Within PBE, the (100) surface of SrNi2Ge2 [I4/mmm] (4.2 Å film) is found to have a density of states within about 0.2 eV of the Fermi level of 0.605 states/eV per atom.
TaVF (tantalum vanadium fluoride) [#8] was studied in PBEsol, where its density of states within about 0.2 eV of the Fermi level equals 0.508 states/eV per atom and its mean Fermi velocity equals 3.785 10⁵ m/s.
KIn4 intermetallic [#139] was studied in LDA, where its density of states within about 0.2 eV of the Fermi level equals 0.400 states/eV per atom.
The (001) surface of fcc ruthenium (film thickness 15.2 Å) was studied in PBE, where its density of states within about 0.2 eV of the Fermi level equals 1.375 states/eV per atom.
Within RPBE, the (0001) surface of 4H-Ag [P63/mmc] (7.0 Å film) (remark: doubtful) is found to have a density of states within about 0.2 eV of the Fermi level of 0.300 states/eV per atom.
Within PBEsol, the (111) surface of L12 MnNi3 [Pm-3m] (8.1 Å film) is found to have a density of states within about 0.2 eV of the Fermi level of 1.260 states/eV per atom, a spin polarisation near the Fermi level of -9.63 % and a largest spin moment on one atom of 3.402 μB.
A (110) surface slab of Ca (calcium) (approx. thickness 10 Å, La instead of the outermost Ca) was studied in PBE, where its density of states within about 0.2 eV of the Fermi level equals 2.300 states/eV per atom.
The (100) surface of CeFeSi (cerium iron silicide) [#129] (film thickness 8.0 Å) was studied in PBEsol (remark: doubtful: the average over energy may be far from the value at the Fermi level itself, and can even change the other way), where its density of states within about 0.2 eV of the Fermi level equals 1.259 states/eV per atom.